DFT results

Crystal, Case, Functional, Remark, "κ_⊥ (static, perpendicular to c, fixed strain)", Static dielectric constant along c at fixed strain
"GaN (wurtzite), La content 16.7% of cation sites", "(0001) film at -1% biaxial strain, one quasi-random Ga40La8N48 cell", r²SCAN, not checked against measurements, 12.57, 14.44
wurtzite AlN with 25% Ca and 25% Ti on the cation sublattice, "stress-free, one quasi-random Al24Ca12Ti12N48 cell", HSE, -, 10.73, 13.25
wurtzite Al0.75Sc0.25N with 4.17% Ca and 4.17% Si on the cation sublattice, "stress-free, one quasi-random Al32Sc12Si2Ca2N48 cell", DFT-LDA, -, 9.71, 13.03
wurtzite GaN with 4.17% Mg and 2.08% Nb on the cation sublattice, "stress-free, one quasi-random Ga45Mg2NbN48 cell", HSE, not checked against measurements, 9.55, 10.78
wurtzite AlN with Gd on 16.7% of the cation sites, "(0001) film at -3% biaxial strain, one quasi-random Al40Gd8N48 cell", GGA-PBEsol, not checked against measurements, 9.77, 11.41
"AlN (wurtzite), B content 16.7% of cation sites", "stress-free, one quasi-random Al40B8N48 cell", r2SCAN+rVV10, -, 8.67, 10.05
"AlN (wurtzite), Nd content 33.3% of cation sites", "stress-free, one quasi-random Al32Nd16N48 cell", GGA-PBEsol, -, 13.14, 15.88
"Al0.75Sc0.25N (wurtzite), Lu content 2.08% of cation sites", "stress-free, one quasi-random Al35Sc12LuN48 cell", r2SCAN+rVV10, -, 9.14, 12.11
Ge-substituted wurtzite Zn0.67Mg0.33O (cation-site fraction 2.08%) with compensating cation vacancies (cation-site fraction 2.08%), "stress-free, one quasi-random Zn30Mg16GeO48 cell", r2SCAN+rVV10, not checked against measurements, 7.42, 8.54
wurtzite AlN with 8.33% Mg and 8.33% Si on the cation sublattice, "(0001) film at -3% biaxial strain, one quasi-random Al40Mg4Si4N48 cell", r²SCAN, not checked against measurements, 7.52, 8.87
wurtzite ZnO with 16.7% Li and 16.7% B on the cation sublattice, "stress-free, one quasi-random Zn32Li8B8O48 cell", HSE, not checked against measurements, 8.84, 9.69
wurtzite GaN with 4.17% Ca and 4.17% Si on the cation sublattice, "stress-free, one quasi-random Ga44Ca2Si2N48 cell", r2SCAN+rVV10, not checked against measurements, 9.72, 10.69